| formula | space group | case | functional | remark | result |
|---|---|---|---|---|---|
| gaseous CoF3⁻ | - | quartet, anion of: cobalt trifluoride | ωB97X-D3(BJ) | - | harmonic vibrational frequency of mode 1 of 6 (ascending order) 101 cm-1; harmonic vibrational frequency of mode 2 of 6 (ascending order) 130 cm-1; harmonic vibrational frequency of mode 3 of 6 (ascending order) 170 cm-1; harmonic vibrational frequency of mode 4 of 6 (ascending order) 476 cm-1; harmonic vibrational frequency of mode 5 of 6 (ascending order) 515 cm-1; harmonic vibrational frequency of mode 6 of 6 (ascending order) 558 cm-1 |
| clean Mo(110) | - | surface Mo atom (bonded to 10 Mo, and to Cl and Al of the adsorbate; 0.1 Å above the adsorbate-free surface's top heavy atom; one of 2 alike) beside reacted AlCl3 (split into AlCl (on Mo) and 2 × Cl (on Mo)), adsorbed at a surface density of 0.89 × 10¹⁴ per cm² | RPBE ΔSCF on r2SCAN+rVV10 geometries | its lab check passed, but had no case like this; other products may be lower | binding energy E$_b$ of the molybdenum 3d5/2 level with respect to the Fermi energy after calibration to one experimental line 227.67 eV; Mo 3d5/2 binding energy shift relative to the substrate peak -0.22 eV |
| 4H-SiC | P63mc | Ni on Si's site, 4H polytype, hexagonal (h) Si site, charge -1, 3 unpaired electrons, no free-carrier scattering, 1e20 defects/cm³ | r2SCAN + T-matrix and Boltzmann transport | this method missed its lab check on dopants that give free carriers; the defect's scattering is probably a little low; leaves out scattering by the defect's spin or reorientation | average defect scattering rate of 2 THz phonons from the force-constant difference alone 0.050 ns⁻¹; average defect scattering rate of 3 THz phonons from the force-constant difference alone 0.26 ns⁻¹; average defect scattering rate of 4 THz phonons from the force-constant difference alone 0.87 ns⁻¹; average defect scattering rate of 6 THz phonons from the force-constant difference alone 6.6 ns⁻¹; average defect scattering rate of 8 THz phonons from the force-constant difference alone 72 ns⁻¹; average defect scattering rate of 12 THz phonons from the force-constant difference alone 68 ns⁻¹ |
| gas-phase dissociation ZrCl2(OMe)⁺ → ZrCl(OMe) + Cl⁺ | - | - | ωB97M-V//ωB97X-D3(BJ) | not checked against measurements; a ground state's spin is unsure | dissociation energy at 0 K 11.24 eV |